| crystal | functional | remark | result |
|---|---|---|---|
| Hf5Si3 on InGaP2(110) | r²SCAN | - | interface energy 0.24 J/m² |
| 1L-PtTeS/1L-WS<sub>2</sub> | HSE06 with r2SCAN's spin-orbit shift | - | calculated lower sheet's gap 2.044 eV; calculated upper sheet's gap 1.230 eV |
| VN (100) covered by TaN (10-10) [P-6m2] | r2SCAN+rVV10 | - | work of separation 3.17 J/m²; shortest distance across 2.05 Å; contact potential 1.70 eV |
| Nb<sub>2</sub>O<sub>5</sub> (100) covered by LaCd (111) | r2SCAN+rVV10 | - | shortest distance across 2.31 Å; interface dipole -2.40 eV |
| Al3Ti on amorphous HfO2 | r2SCAN with HSE06 band edges | a learned potential made the glass; doubtful | hole barrier 4.365 eV |
| NbRuSb (110) covered by Ba<sub>3</sub>SiO<sub>5</sub> (112) | r2SCAN+rVV10 | - | work of separation 1.35 J/m²; shortest distance across 1.88 Å; interface dipole -3.90 eV |
| P63/mmc Tb(10-10) on P21/m TiS3(001) | r2SCAN+rVV10 with HSE06 band edges | this method failed a lab check: a barrier's change between two metals on one substrate; 4f levels left out | electron barrier 0.03 eV; hole barrier 1.05 eV |
| Mo (111) covered by trigonal La<sub>2</sub>O<sub>3</sub> (0001) | r2SCAN+rVV10 | this method missed its lab check | static permittivity of the film along the normal 25.1 |
| amorphous Al<sub>0.9</sub>Sc<sub>0.1</sub>O<sub>1.5</sub>/4H-SiC interface | r2SCAN with hybrid band edges | a learned potential made the glass | hole barrier 2.749 eV |
| ZrN (100) contact on rhombohedral Ga<sub>2</sub>O<sub>3</sub> (01-12) | r2SCAN+rVV10 with HSE06 band edges | this method failed a lab check: a barrier's change between two metals on one substrate | electron barrier 0.09 eV; hole barrier 4.55 eV |
| ZrB<sub>2</sub> contact on AlGaSb<sub>2</sub> (001) | r2SCAN with HSE06 band edges | this method failed a lab check: a barrier's change between two contacts on one III–V crystal; this method failed a lab check: a barrier's change between two nitrides or other such compounds on Si or Ge | electron barrier 0.57 eV; hole barrier 0.27 eV |
| ZrN (100) contact on BeSe (100) | r2SCAN+rVV10 with HSE06 band edges | this method failed a lab check: a barrier's change between two metals on one substrate | electron barrier 1.29 eV; hole barrier 2.04 eV |